ordered BeTe₀.₅Se₀.₅ in I4̄2d, No. 122, 300 K; r²SCAN; 50% thermal conductivity accumulation frequency 64 1/cm; 90% thermal conductivity accumulation frequency 143 1/cm
FeHfSbO6 in P42nm, at 300 K; r2SCAN+U; 50% thermal conductivity accumulation frequency 71 1/cm; 90% thermal conductivity accumulation frequency 194 1/cm
Mg2MnSnO6 in R3, at 600 K; r2SCAN+U; 50% thermal conductivity accumulation frequency 84 1/cm; 90% thermal conductivity accumulation frequency 228 1/cm
Y₂Se₂S in Immm, No. 71, 600 K; r2SCAN+rVV10; 50% thermal conductivity accumulation frequency 56 1/cm; 90% thermal conductivity accumulation frequency 132 1/cm
Mg₅NiO₆ in C2/m, No. 12, 300 K; r2SCAN+U; 50% thermal conductivity accumulation frequency 106 1/cm; 90% thermal conductivity accumulation frequency 353 1/cm
Sr₂BN₂Cl in Pnma, No. 62, 600 K; r²SCAN; 50% thermal conductivity accumulation frequency 52 1/cm; 90% thermal conductivity accumulation frequency 135 1/cm
RbSmS₂ in R3̄m, No. 166, 300 K; r2SCAN+rVV10; 50% thermal conductivity accumulation frequency 54 1/cm; 90% thermal conductivity accumulation frequency 107 1/cm
orthorhombic gadolinium trifluoride, 600 K; r²SCAN; 50% thermal conductivity accumulation frequency 62 1/cm; 90% thermal conductivity accumulation frequency 193 1/cm